Computed values

HSE06 run on PbS2 (space group #140) finished: a-axis lattice constant = 6.131 Å, c = 7.571 Å, mass density = 6.332 g/cm^3, average nearest-neighbor distance = 2.412 Å, min. S–1NN distance = 2.072 Å, maximum first-shell bond length around sulfur = 2.072 Å
r²SCAN run on Ti2NbN3 (space group #139) finished: a-axis lattice constant = 3.047 Å, c = 12.89 Å, mass density = 6.401 g/cm^3, average nearest-neighbor distance = 2.110 Å
r2SCAN+rVV10 run on AlSnTe3 (space group #162) finished: a-axis lattice constant = 7.135 Å, c = 7.319 Å, mass density = 5.440 g/cm^3, average nearest-neighbor distance = 2.773 Å, min. Te–1NN distance = 2.762 Å, maximum first-shell bond length around tellurium = 2.847 Å
PBEsol run on CoAu2CuSn2 (space group #71) (remark: not the ground state) finished: a-axis lattice constant = 3.876 Å, cell length b = 4.178 Å, c = 12.76 Å, mass density = 12.12 g/cm^3, average nearest-neighbor distance = 2.655 Å, min. Sn–1NN distance = 2.712 Å
r²SCAN run on Nb2CuCS2 (space group P3m1), at 7.5 GPa finished: a-axis lattice constant = 3.308 Å, c = 8.914 Å, mass density = 6.396 g/cm^3, average nearest-neighbor distance = 2.196 Å, min. C–1NN distance = 2.203 Å, maximum first-shell bond length around carbon = 2.222 Å
HSE06 run on RbCu3O2 (space group #164) finished: a-axis lattice constant = 5.245 Å, mass density = 4.024 g/cm^3, average nearest-neighbor distance = 2.104 Å
r²SCAN run on InGa5Sb6 (space group #146), biaxial ε_∥ = +1%, (0001) plane finished: a-axis lattice constant = 7.645 Å, c = 21.55 Å, mass density = 5.453 g/cm^3, average nearest-neighbor distance = 2.681 Å, min. In–1NN distance = 2.809 Å, maximum first-shell bond length around indium = 2.819 Å
r²SCAN run on Y2TeS (space group #194) finished: a-axis lattice constant = 4.055 Å, c = 13.99 Å, mass density = 5.625 g/cm^3, average nearest-neighbor distance = 2.839 Å
HSE06 run on Cd2ZnTe3 (space group #156), biaxial ε_∥ = +0.5%, (0001) plane finished: a-axis lattice constant = 4.560 Å, c = 11.13 Å, mass density = 5.575 g/cm^3, average nearest-neighbor distance = 2.755 Å, min. Zn–1NN distance = 2.663 Å, maximum first-shell bond length around zinc = 2.747 Å
r²SCAN run on AuCu3Zn4 (space group P4/mmm) finished: a-axis lattice constant = 3.873 Å, c = 7.089 Å, mass density = 10.14 g/cm^3, average nearest-neighbor distance = 2.592 Å, min. Zn–1NN distance = 2.558 Å, maximum first-shell bond length around zinc = 3.344 Å
PBEsol run on ScInN2 (space group #25) finished: a-axis lattice constant = 3.234 Å, cell length b = 4.581 Å, c = 9.614 Å, mass density = 6.567 g/cm^3, average nearest-neighbor distance = 2.248 Å
r²SCAN run on SiGeO4 (space group #30) finished: a-axis lattice constant = 4.632 Å, cell length b = 4.193 Å, c = 5.176 Å, mass density = 5.441 g/cm^3, average nearest-neighbor distance = 1.779 Å
r²SCAN run on D019 WCo3 (space group P63/mmc), -2% uniaxial strain along [0001] finished: a-axis lattice constant = 5.071 Å, c = 4.027 Å, mass density = 13.36 g/cm^3, average nearest-neighbor distance = 2.478 Å, min. W–1NN distance = 2.513 Å, maximum first-shell bond length around tungsten = 2.536 Å; vs experiment: unstrained WCo3 (Ni3Sn type (D0_19), P63/mmc): a = 5.13, c = 4.13 Å (X-ray diffraction)
r²SCAN run on MgZrGa2 (space group #123) finished: a-axis lattice constant = 4.222 Å, c = 4.000 Å, mass density = 5.939 g/cm^3, average nearest-neighbor distance = 2.908 Å
r²SCAN run on SbNO (space group Cc), +1% biaxial strain in the (001) plane finished: a-axis lattice constant = 7.919 Å, cell length b = 7.919 Å, c = 5.295 Å, mass density = 4.112 g/cm^3, average nearest-neighbor distance = 1.931 Å, min. Sb–1NN distance = 1.926 Å
r²SCAN run on CoPt2Ni (space group #10), biaxial ε_∥ = -1.2%, (001) plane finished: a-axis lattice constant = 4.476 Å, cell length b = 2.676 Å, c = 4.698 Å, mass density = 15.92 g/cm^3, average nearest-neighbor distance = 2.607 Å, min. Pt–1NN distance = 2.607 Å